First-principles data

r2SCAN meta-GGA run on SnCdGe2O7 (space group C2), +2% strain along the [100] axis, no transverse cell relaxation finished: computed smallest direct gap = 2.578 eV
PBE+D3(BJ) run on MoVSSeTe2 (space group P3m1), at p = 0.5 GPa finished: lattice constant a = 3.356 Å, lattice constant c = 25.44 Å, density = 6.868 g/cm³, mean distance to the nearest neighbour = 2.524 Å, shortest distance from Mo to its first shell of neighbours = 2.422 Å, longest distance from Mo to its first shell of neighbours = 2.717 Å
DFT-LDA run on V3TaN4 (space group R-3m), at p = 1.5 GPa finished: computed band gap = 0.0 eV
DFT (PBEsol) run on Nowotny–Juza ZnLiAs finished: computed smallest direct gap = 0.661 eV; vs experimental value: band gap = 1.51 eV